Computed values

HSE06 gives the Zr_i defect in baddeleyite (ZrO2) (charge +1, spin 1/2, about C1 symmetry, nucleus: Zr with 7 O at 2.05 to 2.28 Å, 5.32 Å from the atom with the most spin) (remark: hardly checked against measurements for such a metal; much of the isotropic part may be the PAW potential's error; the isotropic part is numerically unsure by about 3 MHz; the orbital term is left out, and may be large; the isotropic part lacks core polarization) an isotropic ⁹¹Zr HFCC of -6.42 MHz.
DD-PBE0 on HSE06 geometries gives the N_O defect in HfZrO4 [Pc, #7] (polar orthorhombic phase, Hf and Zr in alternate (001) planes, charge +2, spin 1/2, on the O site with 2 Hf and 1 Zr at a mean 2.11 Å, about C1 symmetry, nucleus: Zr with 6 O at 2.05 to 2.23 Å and 1 N at 2.22 Å, 2.22 Å from the atom with the most spin) (remark: the isotropic part is numerically unsure by about 3 MHz; the isotropic part lacks core polarization) an isotropic ⁹¹Zr HFCC of 6.13 MHz.